DFT results

Within HSE06 hybrid DFT, the tungsten–vacancy complex (W_In–Va_Zn) in monoclinic InGaZnO4 [P2/m] (with its cations ordered, on the In site with 6 O neighbours at a mean 2.19 Å, net spin 0 μB at charge +1 and 1 μB at charge 0) is found to have a mass-weighted displacement ΔQ between charge states +1 and 0 of 2.03 amu^½ Å and a maximum atomic displacement between charge states +1 and 0 of 0.15 angstrom. A Zn atom (bonded to 4 O; 3.33 Å from the defect) at interstitial H (charge -1; as a hydroxyl; nearest metals Zn at 2.4 Å, Zn at 2.5 Å, In at 2.7 Å, In at 3.0 Å and Zn at 3.1 Å) in amorphous oxide with a metal composition of In:Ga:Zn = 5:1:3 was studied in r2SCAN meta-GGA (remark: such values missed their lab check; a learned potential made the glass; it may ionize in a larger cell; metals trap two of the electrons, and in HSE06 such forms are almost never as stable as charge +1; the sign means little, as η is near 1), where its zinc-67 quadrupolar coupling C_Q equals -22.0 MHz and its η (EFG) equals 0.93. An O atom (bonded to 2 Ga and 1 Zn; 1.56 Å from the defect) at an O vacancy (charge +2; the missing O was bonded to 1 Ga and 3 Zn; nearest metals Zn at 2.0 Å, Zn at 2.4 Å, Zn at 2.6 Å, Ga at 2.6 Å and Zn at 3.0 Å) in amorphous Ga-Zn-O with Ga:Zn = 1:5 was studied in HSE06 on r2SCAN geometries (remark: such values missed their lab check; a learned potential made the glass), where its ¹⁷O quadrupolar coupling constant C_Q equals 4.97 MHz. Within r2SCAN+rVV10, HfO2 (polar orthorhombic, No. 29) doped with Si and Ti on 3.12% and 3.12% of the cation sites respectively (stress-free, one quasi-random Hf30SiTiO64 cell) is found to have an average length of bonds to Ti of 1.997 angstrom. A Zn atom (bonded to 4 O at 1.97 to 2.02 Å) in amorphous oxide with a metal composition of In:Ga:Zn = 5:1:6 (defect-free, quenched sample 6) was studied in r2SCAN with semicore states (remark: such values missed their lab check; a learned potential made the glass), where its zinc-67 quadrupolar coupling C_Q equals 32.0 MHz. The reaction Si-O + HBr → Si-Br + H-O of one molecule with one Si-O bond in borophosphosilicate glass (Si28B6P4O75, B:P:Si = 3:2:14) (at the bond with the lowest transition state found) was studied in rev-vdW-DF2 on r2SCAN+rVV10 geometries (remark: barely checked against measurements; the glass is a bond-switching model; probably about 0.2 eV too low, to judge by coupled cluster on molecules; a higher saddle may lie on the way), where its activation energy relative to the molecule's lowest-energy state next to the bond equals 0.88 eV. boundary diffusion of Cu in fcc Al along the Σ11 (332)[1-10] symmetric tilt boundary was studied in RPBE (remark: the same calculation in r2SCAN missed its lab check), where its migration energy of the substitutional copper–aluminum vacancy complex along [1-10] equals 0.45 eV, its migration energy of the substitutional copper–aluminum vacancy complex along [11-3] equals 0.79 eV and its Cu interstitial(cy) migration barrier along [1-10] equals 0.52 eV. A Si atom (bonded to 4 O at 1.59 to 1.63 Å; bonded to the added O; 4.3 Å into the amorphous SiO2 from the interface) at a Si dangling bond (backed by three O) with added OH (charge 0; 4.5 Å into the amorphous SiO2 from the interface) in a stack of SiO2 on Si0.75Ge0.25(110) pseudomorphic to Si was studied in HSE06 ΔSCF (remark: atoms' shifts narrowly missed their lab check; one small model of the interface; the frozen core made Si's shifts 12% too large in test molecules), where its Si 2p chemical shift relative to the same atom in the absence of the defect equals 0.26 eV. B on Si's site next to C on N's site in Si2N2O [Cmc21] (charge -1, spin 1/2, about C1 symmetry, nucleus: Si with 1 O at 1.63 Å and 3 N at 1.70 to 1.74 Å, 4.2 Å from the atom with the most spin) was studied in DD-PBE0 on HSE06 geometries (remark: the isotropic part lacks core polarization), where its isotropic hyperfine constant a(²⁹Si) equals -7.67 MHz and its A_dip(²⁹Si) (A∥ = A_iso + 2A_dip) equals -0.67 MHz. One He atom in glassy Ta3N5 (at one cell's bottleneck, in a ring of 4 Ta and 4 N atoms, centred 1.66 Å from the nearest atom of the undisturbed glass, closest contact He to N 1.94 Å) was studied in transition-state theory on r2SCAN+rVV10 (remark: not checked against measurements; a learned potential made the glass; uncertain by an order of magnitude or more; a real film may be far more permeable), where its decadic logarithm of the gas permeability coefficient in mol·m⁻¹·s⁻¹·Pa⁻¹ for that cell at infinite dilution and 25 °C equals -47.4, its decadic logarithm of the gas permeability coefficient in mol·m⁻¹·s⁻¹·Pa⁻¹ for that cell at infinite dilution and 200 °C equals -34.9 and its decadic logarithm of the gas permeability coefficient in mol·m⁻¹·s⁻¹·Pa⁻¹ for that cell at infinite dilution and 400 °C equals -28.6. Within HSE06 on r2SCAN geometries, a Ga atom (bonded to 5 O; 3.95 Å from the defect) at an O vacancy with one H 2.2 Å away (charge -1; as H on metal; the missing O was bonded to 3 Ga; the metals nearest to the vacant site are Ga at 1.5 Å, Ga at 1.6 Å, Ga at 2.2 Å, In at 3.2 Å and Ga at 3.4 Å) in amorphous In-Ga oxide (In:Ga = 1:5) (remark: such values missed their lab check; a learned potential made the glass; metals trap two of the electrons, and in HSE06 such forms are almost never as stable as charge +1) is found to have a ⁷¹Ga QCC (C_Q) of -21.1 MHz. H3PO4-mediated Sn–O bond scission in the SnO2 model cluster Sn(OH)3-OSn(OH)3 in water (no further explicit waters, etchant at 1 mol/L, a path on which the metal first binds the new group) was studied in LC-ωPBE-D3(BJ)/SMD//B3LYP-D4 (remark: this method missed its lab check; includes the metal's uptake of water; the metal may hold too few waters; forms with a further bridge, which can be much lower, were left out), where its Gibbs free energy of the reactant complex relative to the separated reactants at 25 °C equals -15.3 kJ mol⁻¹, its relative Gibbs energy of TS1 (Sn-O bond forming and H transfer, 25 °C, separated reactants taken as zero) equals -11.9 kJ mol⁻¹, its Gibbs free energy of the first intermediate (bond intact, new non-water ligand on the metal) relative to the separated reactants at 25 °C equals -55.6 kJ mol⁻¹, its ΔG_TS2 (Sn-O bond forming + H transfer, T = 25 °C, relative to the free reactants) equals -7.9 kJ mol⁻¹, its Gibbs free energy change at 25 °C from the separated reactants to the second intermediate, with the bond intact and a new non-water ligand on the metal center equals -46.2 kJ mol⁻¹ and its Gibbs free energy change from the isolated reactants to transition state 3 (tin–oxygen bond scission) at 25 °C equals -31.5 kJ mol⁻¹. Within r2SCAN meta-GGA, interstitial O near the interface of monoclinic HfO2(001) on amorphous SiO2 (5.1 Å into the monoclinic HfO2 from interface 2, bonded to 3 Hf + 1 O at charge +2, bonded to 3 Hf at charge -2) (remark: one site in one model; the defect moves or rebonds away from this site; the same calculation in HSE06 missed its lab check) is found to have a Hubbard U of the defect level, U_eff, with q = 0 as the middle charge state of 0.93 eV and a Hubbard U of the defect level, U_eff, with q = -1 as the middle charge state of -0.22 eV. Within HSE06 hybrid DFT, Y on Zr's site next to interstitial H in HfZrO4 [Pc] (net spin 0 μB at charge 0 and 1 μB at charge -1) (remark: one charge is never the lowest (negative U); the host also self-traps holes; such values missed their lab check) is found to have a free-to-bound emission linewidth at 0 K (hole capture in charge state -1) of 0.63 eV. Within PW6B95-D3(BJ)//ωB97X-D3(BJ), the bimolecular gas-phase insertion step GeH2 + SiH3N(CH3)2 → CH3N(CH3)SiH2GeH3 (remark: the same calculation in ωB97M-V missed its lab check on activation energies; part of the path wasn't followed, so the barrier may be higher) is found to have a relative enthalpy ΔH of the singlet TS at 298 K (separated reactants as zero) of -65.1 kJ mol⁻¹. Within PBEsol on HSE06 geometries, the lanthanum–lithium complex (La_Hf–Li_i) in baddeleyite-type HfO2 (charge +2, spin 1, about C1 symmetry, nucleus: O with 2 Hf at 2.05 to 2.10 Å, 1 O at 2.10 Å and 1 La at 2.35 Å, 3.31 Å from the atom with the most spin) is found to have an isotropic ¹⁷O hyperfine constant A_iso of -17.9 MHz, a ¹⁷O anisotropic hfi parameter (A∥ − a)/2 of -33.0 MHz, an electric quadrupole interaction constant eQV_zz/h of O-17 of -6.16 MHz and an integrated spin magnetization in the atom's Voronoi volume of 0.408 electrons.